Q: What does DFT-r2SCAN give for NiSr2F6 (space group P-3m1)?
A: The bulk modulus B is 92 GPa.

Task: estimate the rVV10 result for Hf3S4Te2 (space group C2/m).
Answer: bulk modulus B 29 GPa

Q: What does PET-OMat-S (machine-learned potential) give for Pb4CdSeSTe3 (space group Cm)?
A: The bulk modulus B is 34 GPa.

Task: estimate the SevenNet-0 (machine-learned potential) result for GaNiScLu (space group I4/mmm).
Answer: bulk modulus B 78 GPa